Computed values

When the initial uptake of HfCl4 after the inhibitor butylphosphonic acid (100 Pa; a layer with a one-molecule gap in each cell wherever it stays) on clean Cu(111) compared with amorphous Ta<sub>2</sub>O<sub>5</sub> with an OH density of 4.7 nm⁻² (precursor supplied at 10 Pa) is calculated with transition-state theory on rev-vdW-DF2//r2SCAN+rVV10 (no better than guessing on published processes) (remark: this method missed its lab check on sticking probabilities; first steps on ideal surfaces, not a film's selectivity; one patch of a glass that a learned potential made; the slab has a lower form; this approach missed its lab check on selectivity; uptake on Cu(111) is rough; uptake on Ta2O5 is rough), the log10 of the uptake rate ratio of Cu(111) to Ta<sub>2</sub>O<sub>5</sub> at 150 °C is -13.9, the log10 of the uptake rate ratio of Cu(111) to Ta<sub>2</sub>O<sub>5</sub> at 250 °C is -12.1 and the log10 of the uptake rate ratio of Cu(111) to Ta<sub>2</sub>O<sub>5</sub> at 350 °C is -10.8.